{"compound": "gaseous ReCp(CO)2(N2)", "method": "PBE0-D3(BJ)", "d_min(Re-C), central atom to ligand [Å]": 1.904, "longest Re-C bond length, centre to ligand [Å]": 2.302, "Re-L bond length (L bound through N) [Å]": 1.967, "q_IAO of the central Re [e]": 0.60, "q(Re) of the central atom from Bader analysis [e]": 1.25}
{"compound": "gaseous ReCp(CO)2(py)", "system": "py: pyridine", "method": "PBE0-D3(BJ)", "d_min(Re-C), central atom to ligand [Å]": 1.885, "longest Re-C bond length, centre to ligand [Å]": 2.320, "Re-L bond length (L bound through N) [Å]": 2.130, "q_IAO of the central Re [e]": 0.59, "q(Re) of the central atom from Bader analysis [e]": 1.21}